| formula | case | functional | remark | initial-state Zn 1s binding-energy shift (relative to its element's mean in the defect-free film) [eV] | initial-state Zn 1s binding-energy shift (relative to the same atom without the defect) [eV] |
|---|---|---|---|---|---|
| a-InGaZnO4 model prepared by cooling at 270 K/ps | Zn atom (bonded to 4 O; 3.82 Å from the defect) at interstitial H (charge +1; as a hydroxyl; nearest metals Ga at 2.3 Å, Zn at 2.5 Å, Zn at 2.6 Å, Ga at 2.6 Å and Zn at 2.8 Å) | r2SCAN meta-GGA | not checked against measurements; a learned potential made the glass; includes a lasting rearrangement of the glass; without the cell's charged background, about 0.2 eV higher per unit of positive charge; with the core hole its sign may differ | 0.12 | 0.14 |